DFT results

DFT (r2SCAN) run on TiPt3Al2 (P-3m1) finished: theoretical E_gap = 0.00 eV
hybrid DFT (HSE06) run on TiCoNiAl intermetallic (F-43m) finished: theoretical E_gap = 0.00 eV
GW (G0W0 from r²SCAN) run on hafnium trisulfide (P2₁/m) finished: theoretical E_gap = 2.33 eV; vs measured: optical gap = 1.95 eV (ZrSe3 type, diffuse reflectance spectroscopy)
hybrid DFT (HSE06) run on Rb2TlScBr6 (R-3) finished: theoretical E_gap = 3.99 eV
DFT (r2SCAN) run on Mg7Rh2In2 (Immm) finished: theoretical E_gap = 0.00 eV
hybrid DFT (HSE06) run on zirconium tin chloride ZrSnCl₆ (R-3) finished: theoretical E_gap = 3.09 eV
hybrid DFT (HSE06) run on YAcO₂S (P4mm) finished: theoretical E_gap = 4.43 eV
hybrid DFT (HSE06) run on calcium plutonium hafnium nitride Ca₃PuHf₂N₆ (C2/m) finished: theoretical E_gap = 1.40 eV
hybrid DFT (HSE06) run on strontium copper aluminum selenide SrCuAlSe₃ (P2₁/m) finished: theoretical E_gap = 1.76 eV
hybrid DFT (HSE06) run on CaHAt2 (P-1) finished: theoretical E_gap = 4.41 eV
hybrid DFT (HSE06) run on C₁₄H₃₀CoN₂O₁₆ (P-1) finished: theoretical E_gap = 3.97 eV
hybrid DFT (HSE06) run on Sr₂P₂Se₆ (R-3) finished: theoretical E_gap = 3.02 eV
hybrid DFT (HSE06) run on strontium aluminum antimonide Sr₅Al₂Sb₆ (Pnma) finished: theoretical E_gap = 1.28 eV
GW (G0W0 from r²SCAN) run on magnesium manganese oxide Mg₆MnO₈ (Fm-3m) finished: theoretical E_gap = 5.31 eV
hybrid DFT (HSE06) run on V6O7F5 (P1) finished: theoretical E_gap = 1.07 eV
hybrid DFT (HSE06) run on CuCr4GeS8 (F-43m) finished: theoretical E_gap = 0.00 eV